formula & symmetry & system & theory & mean atomic volume [Å³ per atom] \\
\hline
BaSrMg2Co2Ga4 & P4/mmm & superlattice with 2/2 periodicity & SOGGA & 20.4 \\
Co2PtPdCuSi & P-4m2 & superlattice with 2/2 periodicity & PBEsol & 13.9 \\
SiTe2 & Pa-3 & - & r²SCAN & 26.2 \\
Ti-Ir-Cu compound Ti4IrCu & P4/mmm & - & r2SCAN+SOC & 15.3 \\